DFT results

LAK on r²SCAN geometries gives a Ga atom (neighbours O at 1.82, 1.90 and 1.93 Å; H at 1.54 Å; nearest metal Zn at 3.05 Å; 1.54 Å from the defect) at an O vacancy with one H 2.8 Å away (charge -1; as H on metal; the missing O was bonded to 3 Ga; the metals nearest to the vacant site are Ga at 1.5 Å, Ga at 1.6 Å, Ga at 2.3 Å, Ga at 2.9 Å and Ga at 3.1 Å) in amorphous Ga-Zn-O with Ga:Zn = 5:1 (remark: such values missed their lab check; a learned potential made the glass; metals trap two of the electrons) a ⁷¹Ga C_Q of -23.9 MHz and an asymmetry ηQ of the quadrupole coupling tensor of 0.69.